Compound; Symmetry; Case; Functional; Remark; Result
UO2Cl2; Pnma; vanadium on the U site; r2SCAN with HSE06 band edges; -; "ZPL energy for electron capture by the 0 charge state 1.84 eV; reorganisation energy λ for electron capture by a centre of charge 0 1.19 eV; peak photon energy emitted if electron capture by the 0 charge state is radiative 0.65 eV; PL FWHM (300 K, electron capture, initial charge 0) 0.60 eV"
potassium strontium fluoride (KSrF3); Pmmn; Sr vacancy; r2SCAN with HSE06 band edges; By its imaginary polar vibration the perfect crystal would distort at 0 K, and these numbers are for the undistorted form; "ZPL energy for electron capture by the -1 charge state 6.59 eV; reorganisation energy λ for electron capture by a centre of charge -1 3.65 eV; peak photon energy emitted if electron capture by the -1 charge state is radiative 2.94 eV; PL FWHM (300 K, electron capture, initial charge -1) 1.08 eV"